| formula | symmetry | functional | result |
|---|---|---|---|
| Co4CuAgAl4 | Pm | PBEsol | average distance between Ag and its 12 nearest neighbours 2.695 Å; average distance between Cu and its 12 nearest neighbours 2.652 Å |
| Ag2 Cu2 In1 | No. 8 | r2SCAN | average distance between Ag and its 12 nearest neighbours 2.842 Å; average distance between Cu and its 12 nearest neighbours 2.824 Å |
| Ag3 Cu2 | No. 12 | r2SCAN | average distance between Ag and its 12 nearest neighbours 2.779 Å |
| Ag3 Au5 V2 | No. 38 | r2SCAN | average distance between Ag and its 12 nearest neighbours 2.895 Å |
| Ag2 Cu1 Pd6 Zn3 | No. 2 | r2SCAN | average distance between Ag and its 12 nearest neighbours 2.782 Å |